Relaxed structures from a DFT study of the step N-H* + HfCl4 → N-HfCl3* + HCl on β-Si3N4(10-10) with 4.5 NH2 and 4.5 NH per nm²

They can include metastable forms, forms that only their symmetry keeps from distorting, and reference structures, such as a clean host or a free molecule. Many lattices were held, and may come from another functional. Learned potentials proposed many of the starting structures, and made any amorphous part.

A slab (3 Cl, 29 H, 1 Hf, 54 N and 36 Si atoms), relaxed in r2SCAN+rVV10 with the first 48 atoms held:
123
Lattice="11.5584 0 0 -1.5723 11.451 0 0 0 22" pbc="T T F"
H 10.956 0.417 4.75
H 8.768 2.326 4.75
H 6.58 4.234 4.75
H 4.391 6.142 4.75
H 2.203 8.051 4.75
H 0.014 9.96 4.75
H 4.838 0.961 5.909
H 2.649 2.87 5.909
H 0.461 4.778 5.909
H 9.831 6.686 5.909
H 7.642 8.595 5.909
H 5.454 10.504 5.909
Si 10.872 0.317 6.227
Si 8.683 2.225 6.227
Si 6.495 4.134 6.227
Si 4.306 6.042 6.227
Si 2.118 7.951 6.227
Si -0.071 9.859 6.227
N 5.232 0.477 6.706
N 9.247 0.663 6.725
N 3.044 2.386 6.706
N 7.058 2.571 6.725
N 0.855 4.294 6.706
N 4.87 4.48 6.725
N 10.225 6.203 6.706
N 2.681 6.388 6.725
N 8.037 8.111 6.706
N 0.493 8.297 6.725
N 5.848 10.02 6.706
N 9.863 10.205 6.725
N 0.355 1.511 6.929
N 9.725 3.42 6.929
N 7.536 5.328 6.929
N 5.348 7.237 6.929
N 3.159 9.145 6.929
N 0.971 11.054 6.929
Si 1.998 1.186 7.379
Si -0.19 3.095 7.379
Si 9.18 5.004 7.379
Si 6.991 6.912 7.379
Si 4.802 8.82 7.379
Si 2.614 10.729 7.379
Si 6.138 1.516 7.747
Si 3.95 3.425 7.747
Si 1.761 5.333 7.747
Si -0.427 7.242 7.747
Si 8.943 9.15 7.747
Si 6.754 11.059 7.747
N 7.25 0.594 8.687
N 5.065 2.512 8.697
N 2.885 4.424 8.699
N 0.687 6.324 8.692
N 10.059 8.234 8.695
N 7.87 10.138 8.693
N 2.117 1.281 9.108
N -0.071 3.188 9.111
N 9.303 5.097 9.109
N 7.106 7.001 9.107
N 4.9 8.897 9.107
N 2.73 10.81 9.109
Si 3.246 0.37 10.06
Si 1.057 2.279 10.066
Si 10.426 4.185 10.069
Si 8.248 6.101 10.063
Si 6.057 8.012 10.054
Si 3.875 9.926 10.061
Si 7.394 0.74 10.404
Si 5.2 2.644 10.423
Si 3.021 4.552 10.423
Si 0.815 6.472 10.41
Si 10.198 8.392 10.419
Si 8.007 10.284 10.419
N 9.028 0.417 10.877
N 6.845 2.318 10.862
N 4.663 4.229 10.928
N 2.464 6.146 10.871
N 0.291 8.063 10.867
N 9.649 9.972 10.892
N 4.151 1.445 11.041
N -0.207 5.257 11.035
N 9.168 7.175 11.024
N 6.967 9.078 11.019
N 4.784 10.993 11.028
N 1.975 3.353 11.052
N 7.359 5.072 11.147
N 5.155 6.986 11.137
N 0.778 10.794 11.124
N 0.164 1.262 11.154
N 9.537 3.167 11.169
N 3.001 8.917 11.206
Si 10.082 1.573 11.607
Si 7.883 3.483 11.598
Si 5.723 5.42 11.613
Si 3.522 7.311 11.55
Si 1.325 9.231 11.616
Si -0.845 11.131 11.617
H 2.282 2.934 11.921
H 4.342 1.106 11.979
H -0.02 4.935 11.974
H 9.137 7.031 12.023
H 6.805 9.028 12.018
H 4.903 10.742 12.002
N 9.965 1.234 13.293
N 7.572 3.26 13.279
N 5.555 5.433 13.344
N 3.359 7.149 13.332
N 1.367 9.05 13.314
N -0.844 10.863 13.321
H 2.473 6.691 13.534
H 7.207 2.366 13.575
H 4.113 6.499 13.64
H 9.061 0.97 13.655
H 5.84 4.552 13.76
H 6.137 6.158 13.761
H 0.479 9.281 13.762
H 9.828 11.102 13.754
H -0.098 11.349 13.811
H 10.437 1.838 13.953
H 8.191 3.642 13.979
Cl 5.584 9.149 14.035
Cl 4.794 0.167 14.24
Hf 3.135 9.191 14.261
Cl 2.63 8.605 16.449

A slab (3 Cl, 29 H, 1 Hf, 54 N and 36 Si atoms), relaxed in rev-vdW-DF2 with the first 48 atoms held:
123
Lattice="11.5584 0 0 -1.5723 11.451 0 0 0 22" pbc="T T F"
H 10.956 0.417 4.75
H 8.768 2.326 4.75
H 6.58 4.234 4.75
H 4.391 6.142 4.75
H 2.203 8.051 4.75
H 0.014 9.96 4.75
H 4.838 0.961 5.909
H 2.649 2.87 5.909
H 0.461 4.778 5.909
H 9.831 6.686 5.909
H 7.642 8.595 5.909
H 5.454 10.504 5.909
Si 10.872 0.317 6.227
Si 8.683 2.225 6.227
Si 6.495 4.134 6.227
Si 4.306 6.042 6.227
Si 2.118 7.951 6.227
Si -0.071 9.859 6.227
N 5.232 0.477 6.706
N 9.247 0.663 6.725
N 3.044 2.386 6.706
N 7.058 2.571 6.725
N 0.855 4.294 6.706
N 4.87 4.48 6.725
N 10.225 6.203 6.706
N 2.681 6.388 6.725
N 8.037 8.111 6.706
N 0.493 8.297 6.725
N 5.848 10.02 6.706
N 9.863 10.205 6.725
N 0.355 1.511 6.929
N 9.725 3.42 6.929
N 7.536 5.328 6.929
N 5.348 7.237 6.929
N 3.159 9.145 6.929
N 0.971 11.054 6.929
Si 1.998 1.186 7.379
Si -0.19 3.095 7.379
Si 9.18 5.004 7.379
Si 6.991 6.912 7.379
Si 4.802 8.82 7.379
Si 2.614 10.729 7.379
Si 6.138 1.516 7.747
Si 3.95 3.425 7.747
Si 1.761 5.333 7.747
Si -0.427 7.242 7.747
Si 8.943 9.15 7.747
Si 6.754 11.059 7.747
N 7.252 0.595 8.699
N 5.066 2.513 8.71
N 2.887 4.425 8.71
N 0.688 6.324 8.703
N 10.062 8.234 8.708
N 7.872 10.14 8.706
N 2.116 1.284 9.118
N -0.07 3.193 9.123
N 9.302 5.101 9.12
N 7.106 7.004 9.118
N 4.901 8.902 9.119
N 2.729 10.813 9.12
Si 3.257 0.386 10.082
Si 1.069 2.295 10.09
Si 10.438 4.201 10.092
Si 8.26 6.117 10.085
Si 6.069 8.028 10.077
Si 3.886 9.943 10.084
Si 7.412 0.763 10.422
Si 5.215 2.664 10.443
Si 3.039 4.574 10.442
Si 0.833 6.494 10.428
Si 10.216 8.412 10.439
Si 8.023 10.305 10.439
N 9.053 0.447 10.896
N 6.868 2.347 10.88
N 2.489 6.175 10.885
N 0.316 8.09 10.887
N 9.671 9.998 10.914
N 4.686 4.256 10.952
N 4.166 1.462 11.07
N 1.992 3.372 11.077
N -0.192 5.279 11.058
N 9.181 7.194 11.056
N 6.983 9.094 11.053
N 4.801 11.013 11.055
N 0.189 1.293 11.217
N 9.561 3.199 11.233
N 7.383 5.102 11.208
N 5.178 7.015 11.195
N 0.8 10.824 11.183
N 3.026 8.951 11.269
Si 3.539 7.334 11.602
Si 10.1 1.596 11.664
Si 7.899 3.504 11.653
Si 5.741 5.443 11.67
Si 1.343 9.253 11.672
Si -0.829 11.152 11.674
H 4.321 1.145 12.033
H 2.243 2.99 11.99
H -0.148 5.063 12.053
H 9.043 7.135 12.065
H 6.778 9.075 12.056
H 4.847 10.815 12.057
N 7.559 3.25 13.336
N 9.965 1.228 13.356
N 5.557 5.44 13.412
N 3.354 7.149 13.392
N 1.374 9.06 13.381
N -0.849 10.854 13.386
H 7.171 2.348 13.614
H 2.45 6.696 13.58
H 9.044 0.967 13.707
H 4.104 6.479 13.702
H 5.852 4.547 13.822
H 6.136 6.173 13.843
H 0.471 9.285 13.825
H 9.801 11.08 13.804
H -0.118 11.359 13.898
H 10.434 1.835 14.03
H 8.178 3.615 14.06
Cl 5.61 9.13 14.096
Cl 4.846 0.186 14.261
Hf 3.153 9.201 14.328
Cl 2.637 8.656 16.531

A slab (3 Cl, 29 H, 1 Hf, 54 N and 36 Si atoms), relaxed in PBEsol with the first 48 atoms held:
123
Lattice="11.5584 0 0 -1.5723 11.451 0 0 0 22" pbc="T T F"
H 10.956 0.417 4.75
H 8.768 2.326 4.75
H 6.58 4.234 4.75
H 4.391 6.142 4.75
H 2.203 8.051 4.75
H 0.014 9.96 4.75
H 4.838 0.961 5.909
H 2.649 2.87 5.909
H 0.461 4.778 5.909
H 9.831 6.686 5.909
H 7.642 8.595 5.909
H 5.454 10.504 5.909
Si 10.872 0.317 6.227
Si 8.683 2.225 6.227
Si 6.495 4.134 6.227
Si 4.306 6.042 6.227
Si 2.118 7.951 6.227
Si -0.071 9.859 6.227
N 5.232 0.477 6.706
N 9.247 0.663 6.725
N 3.044 2.386 6.706
N 7.058 2.571 6.725
N 0.855 4.294 6.706
N 4.87 4.48 6.725
N 10.225 6.203 6.706
N 2.681 6.388 6.725
N 8.037 8.111 6.706
N 0.493 8.297 6.725
N 5.848 10.02 6.706
N 9.863 10.205 6.725
N 0.355 1.511 6.929
N 9.725 3.42 6.929
N 7.536 5.328 6.929
N 5.348 7.237 6.929
N 3.159 9.145 6.929
N 0.971 11.054 6.929
Si 1.998 1.186 7.379
Si -0.19 3.095 7.379
Si 9.18 5.004 7.379
Si 6.991 6.912 7.379
Si 4.802 8.82 7.379
Si 2.614 10.729 7.379
Si 6.138 1.516 7.747
Si 3.95 3.425 7.747
Si 1.761 5.333 7.747
Si -0.427 7.242 7.747
Si 8.943 9.15 7.747
Si 6.754 11.059 7.747
N 7.253 0.596 8.698
N 5.066 2.513 8.709
N 2.89 4.428 8.706
N 0.692 6.332 8.696
N 10.06 8.237 8.702
N 7.871 10.139 8.704
N 2.123 1.284 9.115
N -0.066 3.188 9.12
N 9.312 5.097 9.117
N 7.114 7.004 9.114
N 4.902 8.897 9.112
N 2.734 10.811 9.116
Si 3.254 0.373 10.074
Si 1.065 2.284 10.08
Si 10.435 4.192 10.088
Si 8.259 6.107 10.076
Si 6.065 8.017 10.067
Si 3.881 9.928 10.075
Si 7.399 0.743 10.422
Si 5.204 2.648 10.441
Si 3.026 4.559 10.436
Si 0.815 6.475 10.424
Si 10.207 8.397 10.431
Si 8.012 10.286 10.437
N 9.035 0.42 10.904
N 6.85 2.323 10.889
N 2.467 6.15 10.887
N 0.3 8.07 10.881
N 9.658 9.978 10.91
N 4.669 4.236 10.951
N 9.192 7.165 11.045
N 6.973 9.077 11.047
N 4.143 1.455 11.078
N 1.976 3.359 11.095
N -0.187 5.245 11.084
N 4.782 10.999 11.055
N 0.175 1.268 11.181
N 9.545 3.17 11.196
N 7.371 5.079 11.172
N 5.161 6.993 11.159
N 3.012 8.925 11.237
N 0.789 10.8 11.151
Si 10.091 1.577 11.641
Si 7.891 3.488 11.631
Si 5.733 5.43 11.644
Si 3.527 7.314 11.584
Si -0.836 11.134 11.649
Si 1.334 9.234 11.65
H 0.274 4.723 11.837
H 2.426 2.835 11.853
H 4.379 1.073 12.003
H 9.267 6.93 12.034
H 4.89 10.74 12.04
H 6.778 9.039 12.054
N 9.983 1.231 13.336
N 7.563 3.274 13.321
N 5.567 5.459 13.384
N 3.36 7.134 13.368
N 1.364 9.059 13.357
N -0.836 10.862 13.362
H 7.189 2.369 13.609
H 2.46 6.673 13.557
H 9.067 0.963 13.695
H 4.128 6.462 13.66
H 5.918 4.583 13.796
H 6.135 6.224 13.776
H 0.458 9.336 13.778
H 9.818 11.132 13.773
H -0.093 11.382 13.843
H 10.443 1.864 13.993
H 8.209 3.637 14.022
Cl 5.581 9.122 14.038
Cl 4.84 0.144 14.247
Hf 3.139 9.177 14.294
Cl 2.645 8.642 16.492
